DFT results

When a neutral ruthenium-on-silver antisite in Ru$_{6}$IrAg [P4/mmm, no. 123] (32-atom cell, from the pure elements) is calculated with DFT-PBEsol, the ΔE$_{f}$ is -1.9 eV.

We ran DFT-r2SCAN on a neutral nickel vacancy in NiZnGa [Pmmm, no. 47] (36-atom cell, from the pure elements) and found that its ΔE$_{f}$ is 1.5 eV.

We ran DFT-r2SCAN on a neutral phosphorus-on-silver antisite in Ca$_{2}$AgZn$_{2}$P$_{3}$ [P6$_{3}$/mmc, no. 194] (48-atom cell, from the pure elements) and found that its ΔE$_{f}$ is 1.1 eV.

We ran DFT (LDA) on a neutral silver vacancy in Sc$_{4}$Pd$_{2}$AgGa [R$\bar{3}$m, no. 166] (32-atom cell, from the pure elements) (remark: doubtful: it includes the strain energy of another functional's geometry) and found that its ΔE$_{f}$ is 1.5 eV.

When the neutral rhenium self-interstitial in PbReF$_{6}$ [R$\bar{3}$, no. 148] (32-atom cell, from the pure elements) is calculated with DFT-PBEsol, the ΔE$_{f}$ is 3.6 eV.

We ran DFT-r2SCAN on a neutral Si-on-Co antisite (site 2 of 2) in RuCo3Si8 [Fmmm] (24-atom cell, from the pure elements) and found that its ΔE$_{f}$ is 1.7 eV.

When a neutral phosphorus vacancy (site 3 of 4) in InAl$_{6}$P$_{7}$ [I$\bar{4}$m2, no. 119] (28-atom cell, from the pure elements) is calculated with DFT-r2SCAN, the ΔE$_{f}$ is 4.6 eV.

We ran r2SCAN+rVV10 on a neutral O vacancy (next to 3 Pt) in a sheet of MnPt3O8 (36-atom cell, from the pure elements) (remark: not the ground state) and found that its ΔE$_{f}$ is 2.1 eV.

When a neutral hafnium-on-platinum antisite (site 2 of 2) in ScHfPt$_{4}$Si$_{2}$ [Amm2, no. 38] (32-atom cell, from the pure elements) is calculated with DFT-HSE06 (remark: doubtful: it includes the strain energy of another functional's geometry), the ΔE$_{f}$ is 2.2 eV.

We ran rVV10 on a neutral Sc-on-In antisite in Sc3In2Al [P4/mmm] (24-atom cell, from the pure elements) (remark: doubtful: it includes the strain energy of another functional's geometry) and found that its ΔE$_{f}$ is 0.6 eV.

We ran DFT-PBEsol on a neutral molybdenum vacancy (next to 2 Mo and 6 Nb) in Nb$_{3}$Mo$_{5}$ [Im$\bar{3}$m, no. 229] (32-atom cell, Nb-rich) (remark: doubtful) and found that its ΔE$_{f}$ is 3.1 eV.

When a neutral scandium-on-copper antisite (site 1 of 2) in Y$_{5}$ScCu$_{4}$ [P4/mmm, no. 123] (40-atom cell, from the pure elements) is calculated with MACE-MPA-0 (machine-learned potential), the ΔE$_{f}$ is 1.5 eV.

When a neutral niobium vacancy in Nb$_{4}$AlB [P4/mcc, no. 124] (24-atom cell, from the pure elements) is calculated with DFT-HSE06 (remark: doubtful: it includes the strain energy of another functional's geometry), the ΔE$_{f}$ is 4.6 eV.

When a neutral silicon vacancy (site 4 of 4) in SnSi$_{7}$Ge$_{8}$ [Amm2, no. 38] (32-atom cell, from the pure elements) is calculated with DFT (LDA) (remark: doubtful: it includes the strain energy of another functional's geometry), the ΔE$_{f}$ is 2.4 eV.

We ran rVV10 on a neutral selenium vacancy (site 3 of 9) in Hf$_{5}$SSe$_{9}$ [P3m1, no. 156] (45-atom cell, from the pure elements) and found that its ΔE$_{f}$ is 3.5 eV.

We ran PET-OMAD-S (machine-learned potential) on neutral carbon in an interstitial position in ZrCuAl$_{2}$ [P4/mmm, no. 123] (32-atom cell, from the pure elements) and found that its ΔE$_{f}$ is 0.5 eV.

We ran PET-OMat-S (machine-learned potential) on a neutral antimony vacancy in Ge$_{2}$BiSbSe$_{5}$ [Cm, no. 8] (36-atom cell, from the pure elements) and found that its ΔE$_{f}$ is 1.3 eV.

We ran DFT-HSE06 on a neutral Co vacancy in Ti2Co [I4/mcm] (24-atom cell, Co-rich) (remark: doubtful: it includes the strain energy of another functional's geometry) and found that its ΔE$_{f}$ is 2.0 eV.

We ran DFT-PBEsol on a neutral magnesium vacancy in MgMoO$_{4}$ [Cmcm, no. 63] (36-atom cell, from the pure elements) and found that its ΔE$_{f}$ is 9.8 eV.

When a neutral Li interstitial in Cd2HfSnO6 [R3] (30-atom cell, from the pure elements) is calculated with SOGGA (remark: doubtful: it includes the strain energy of another functional's geometry), the ΔE$_{f}$ is 0.3 eV.

We ran DFT-r2SCAN on a neutral aluminum-on-tantalum antisite in TaIrAl [P$\bar{6}$2m, no. 189] (27-atom cell, from the pure elements) and found that its ΔE$_{f}$ is -0.1 eV.

We ran MACE-MPA-0 (machine-learned potential) on a neutral P-on-Ru antisite (11-fold site) in YRu6P4 [P-6m2] (33-atom cell, from the pure elements) and found that its ΔE$_{f}$ is 2.0 eV.

When a neutral Hf vacancy (8-fold site) in a sheet of Hf3Se2 (20-atom cell, Hf-rich) is calculated with DFT-HSE06 (remark: doubtful: it includes the strain energy of another functional's geometry), the ΔE$_{f}$ is 1.9 eV.

When a neutral In-on-Sr antisite (next to 4 Au and 12 In) in Sr2AuIn7 [P4mm] (30-atom cell, from the pure elements) is calculated with DFT-PBEsol, the ΔE$_{f}$ is 2.3 eV.

When neutral hydrogen in an interstitial position in FeSeS [P2$_{1}$3, no. 198] (24-atom cell, from the pure elements) is calculated with AM05 (remark: doubtful: it includes the strain energy of another functional's geometry), the ΔE$_{f}$ is 1.0 eV.

When a neutral nitrogen vacancy (next to 5 Mo and 1 V) in Ti$_{2}$VMo$_{5}$N$_{4}$ [Pmm2, no. 25] (24-atom cell, from the pure elements) is calculated with DFT-PBEsol, the ΔE$_{f}$ is 1.6 eV.

We ran DFT-PBEsol on a neutral Sn vacancy in V2FeNiSn2 [I-42d] (24-atom cell, from the pure elements) and found that its ΔE$_{f}$ is 4.5 eV.

We ran DFT-PBEsol on a neutral iron vacancy (site 3 of 4) in Ta$_{2}$NbFe$_{8}$Ga [P3m1, no. 156] (36-atom cell, from the pure elements) (remark: doubtful: the cell isn't fully relaxed) and found that its ΔE$_{f}$ is 1.7 eV.

We ran DFT-r2SCAN on a neutral Ti-on-Ru antisite (site 1 of 2) in Ti8Ru3Pd [P4/mmm] (48-atom cell, from the pure elements) and found that its ΔE$_{f}$ is 2.4 eV.

When a neutral copper vacancy (site 3 of 3) in RuCu$_{3}$Al$_{6}$ [P3m1, no. 156] (30-atom cell, from the pure elements) is calculated with MS-PBEl (remark: doubtful: it includes the strain energy of another functional's geometry), the ΔE$_{f}$ is 1.5 eV.

When a neutral cesium vacancy in Cs$_{2}$LiTlCl$_{6}$ [Fm$\bar{3}$m, no. 225] (30-atom cell, from the pure elements) is calculated with DFT-r2SCAN, the ΔE$_{f}$ is 6.3 eV.

We ran r2SCAN+D4 on a neutral tellurium-on-cadmium antisite (site 3 of 5) in Cd$_{5}$STe$_{4}$ [Cm, no. 8] (30-atom cell, from the pure elements) and found that its ΔE$_{f}$ is 2.5 eV.